First-principles data

We ran PBEsol on intermetallic SrPdZnAl2 (I4mm) and found that its formation energy is -0.5 eV atom⁻¹.

We ran WC on strontium titanium bromide (SrTiBr6) (R-3m) and found that its formation energy is -1.6 eV atom⁻¹.

When Al6Si5 (R-3c) (-2.4% biaxial strain in the (0001) plane, other dimensions held) is calculated with DD-RSH-CAM, the calculated band gap is 0.6 eV.

We ran GLLB-SC on ordered GaTe0.75Se0.25 (Pm) (+1.5% [100]/[010] shear strain) and found that its calculated E_g^dir is 1.069 eV.